Ta2NbSi6 (space group C222), -0.8% biaxial strain in the (100) plane by GGA-PBE => maximum first-shell bond length around silicon 2.843 Å, perpendicular strain ε_⊥ along the (100) normal 0.336 %
Ge3Si5 (space group Cm), +2% uniaxial strain along [100] by GGA-PBEsol => maximum first-shell bond length around silicon 2.429 Å, mean transverse strain ε_trans -0.343 %
Co2Ni2GeSi3 (space group Pm), +0.8% biaxial strain in the (001) plane by GGA-PBE => maximum first-shell bond length around silicon 2.712 Å, perpendicular strain ε_⊥ along the (001) normal -0.749 %
HfWTi2Si4 (space group Pm), +2% uniaxial strain along [010] by GGA-PBEsol => maximum first-shell bond length around silicon 2.791 Å, mean transverse strain ε_trans -0.687 %